Crystal & Space group & System & Theory & Result \\
\hline
Zn₂Ge₂AsP₃ & C2, no. 5 & under 1.5 GPa & SCAN & hole mass (harmonic mean over directions) 0.209 m_e \\
alpha-CsSO2F & Pnma & -2% biaxial strain in the (001) plane & PBE0@PBE & calculated smallest direct gap 7.057 eV \\
Ruddlesden-Popper Sr₂ZrO₄ & I4/mmm, no. 139 & biaxially strained by +2.4% in the (001) plane, cell otherwise fixed & DFT-PBE & hole mass (harmonic mean over directions) 1.576 m_e; energy relative to the unstrained cell 14.27 meV/atom; mean in-plane stress, positive in tension 5.872 GPa \\
Sc₂Fe₃Ge₅ & Ibam, no. 72 & - & DFT-PBE & net moment 0.00 μB per atom \\
HfSnGe₂O₈ & I4̄, no. 82 & uniaxially strained by +1.6% along [001] & SevenNet-l3i5 (machine-learned potential) & energy relative to the unstrained cell 1.446 meV/atom; uniaxial stress, positive in tension 2.663 GPa \\
HfZrSe₄ & P3̄m1, no. 164 & [11̄00], [112̄0] shear strain component = +3.6% & PET-OMAD-S+D3(BJ) (machine-learned potential) & lowest optical phonon at the zone centre (negative if imaginary) 33.99 cm⁻¹ \\
Al3PAsSb & P3m1 & on the lattice of Ga3PAsSb & DFT-PBEsol & shear modulus (Hill average) 36.41 GPa; Young's modulus (Hill average) 93.54 GPa; elastic constant C11 127.3 GPa; elastic constant C12 46.87 GPa; elastic constant C13 40.83 GPa \\
Co3InN & Pm-3m & - & DFT-PBE & net moment 0.58 μB per atom \\